Simulation summary

With r2SCAN, we obtain for Mg2Hf2Pt4Sb3As (space group No. 5) a density of 10.89 g/cm³, a mean distance to the nearest neighbour of 2.691 Å, a lattice constant a of 8.853 Å, a lattice constant b of 12.59 Å, a lattice constant c of 6.252 Å and a β of the conventional cell of 134.6 °.
Calculations on C40 TaGe2 with r2SCAN yield a density of 11.26 g/cm³, a mean distance to the nearest neighbour of 2.660 Å, a lattice constant a of 4.972 Å, a lattice constant c of 6.743 Å and a mean distance from Ta to its 10 nearest neighbours of 2.792 Å. When it is measured, the density is 11.392 g/cm³ (CrSi2 type, X-ray density) and a = 4.958, c = 6.751 Å (CrSi2 type).